Crystal; Symmetry; System; Functional; Remark; Result
ordered W0.5Mo0.5O3; P4/mmm; -; PBEsol; -; "elastic constant C33 612.5 GPa; elastic constant C44 66.33 GPa; Poisson's ratio (Hill average) 0.276; longitudinal speed of sound in a polycrystal 8.406 km/s; transverse speed of sound in a polycrystal 4.676 km/s; elastic Debye temperature 647.7 K"
ZnGeN2; R3m; at 12 GPa; PBEsol; -; change in volume -6.035 %
ordered Al0.6In0.2Ga0.2N; R3m; -; HSE03; -; theoretical smallest direct gap 4.309 eV
GeSb2Se4; -; sheet; PW91; doubtful; electron affinity 4.8 eV
HfO6Si2; C222; -; HSE06@PBE; -; theoretical band gap 6.6 eV
BiSb3Se4Te2; Pm; +1.5% biaxial strain in the (001) plane; TPSS; -; theoretical smallest direct gap 0.280 eV
TaAl; P4/mmm; -; PBE; -; volume 17 Å³/atom
Te-I; -; -2% biaxial strain in the (0001) plane; PBEsol+D3(BJ); -; "energy relative to the unstrained cell 4.351 meV/atom; mean in-plane stress, positive in tension -1.165 GPa"